DFT results

We ran transition-state theory on r2SCAN+rVV10 on the reaction O-[C4H12NSi]* + Hf(OiPr)4 → O-Hf(OiPr)3* + [C4H12NSi]OiPr (Hf(OiPr)4 = tetraisopropoxohafnium) at a full inhibitor layer of bis(dimethylamino)dimethylsilane (bound by SiMe2(NMe2)2 + H* → SiC4H12N* + C2H7N; 2.1 per nm²) on amorphous SiO2 with 4.1 OH per nm² (1.45 nm² cell, gas at 10 Pa) (remark: not checked against measurements; an unconfirmed saddle; one patch of a glass that a learned potential made; the slab has a lower form; with estimated vibrations) and found that its log10 A (s⁻¹), reaction from the adsorbed state, 250 °C is 13.1 and its log10 of the rate constant from the adsorbed state in s⁻¹ at 250 °C is -3.8.

We ran transition-state theory on rev-vdW-DF2//r2SCAN+rVV10 on the reaction MoF6 → MoF6* (between the inhibitors) at a full inhibitor layer of butanal (bound by butanal → C4H7O* + ½ H2; 5.6 per nm²) on pristine (100) surface of TiN (at a gas pressure of 10 Pa, in a 1.78 nm² simulation cell) (remark: not checked against measurements; from a constrained structure, not a true saddle; the adsorbed precursor is ionized, so this holds only at about one per cell; the top may be a constrained point on the way into the layer; with estimated vibrations) and found that its log10(r_net / s⁻¹) per site at 250 °C, competing reactions neglected is 2.0, its log10(r_net / s⁻¹) per site at 400 °C, competing reactions neglected is 1.7 and its log10(r_net / s⁻¹) per site at 550 °C, competing reactions neglected is 0.2.

We ran r2SCAN on HSE06 geometries on a vacancy of Al in wurtzite AlN [P63mc] (charge -2, spin 1/2, about Cs symmetry) and found that its summed spin population Σρ(Al) is 0.00 electrons and its summed spin population Σρ(N) is 1.00 electrons.

When the decomposition step of surface-bound cyclic CCCHCHCHCH to cyclic CCCCHCHCH plus adsorbed H on Mo(321) is calculated with r2SCAN+rVV10//rev-vdW-DF2 (remark: the same calculation in rev-vdW-DF2 missed its lab check), the activation energy from the adsorbed reactant is 0.88 eV.

We ran r2SCAN + Boltzmann transport with a constant mean free path on Ca5Pt2 [C2/c] (r2SCAN structure, axes b < c < a) (remark: this method missed its lab check) and found that its direction-averaged ordinary low-field Hall coefficient R_H at 295 K (negative for electrons) is -4.14 ×10⁻¹⁰ m³/C.

We ran B2GP-PLYP-D3(BJ)//ωB97X-D3(BJ) on the reaction Pd(O2CH)2(g) + e⁻ → Pd(O2CH)⁺(g) + O2CH(g) + 2e⁻ (remark: not checked against measurements; spin-contaminated) and found that its 0 K thermochemical threshold energy is 12.66 eV.

We ran harmonic transition-state theory on optB88-vdW//rev-vdW-DF2 on the dissociation step Al(N(CH3)2)Br2_ads → Al(N(CH3)2)Br_ads + Br_ads at the Al-terminated (110) facet of Al3Ta (remark: the same calculation in rev-vdW-DF2 missed its lab check on barriers) and found that its base-10 logarithm of the forward reaction rate constant in s⁻¹ at 200 °C is 7.2, its base-10 logarithm of the forward reaction rate constant in s⁻¹ at 300 °C is 8.2, its base-10 logarithm of the forward reaction rate constant in s⁻¹ at 400 °C is 8.8, its log10 of the site-normalized backward rate constant in s⁻¹ at unit coverages, 300 °C is 11.2 and its log10 of the reactive sticking coefficient at 300 °C is 0.0.

When the reaction AsH3(g) + CH3* → AsH2* + CH4(g) (exchange with a surface group; the molecule's H atom bonds to the surface group's C atom, and the rest of the molecule stays on the surface) at a surface Ga atom on otherwise clean GaAs(001)-c(4×4)α (a neighbouring As bears H, the dimer is the middle one of its block, 1.28 nm² cell) is calculated with RPBE//r2SCAN+rVV10 (remark: not checked against measurements), the adsorption energy before reaction (negative if bound) is -0.02 eV, the ΔE_rxn from the separated reactants to the separated products is -0.05 eV, the energy of the adsorbed products relative to the separated reactants, before desorption is 0.05 eV and the desorption energy of the gaseous product is -0.10 eV.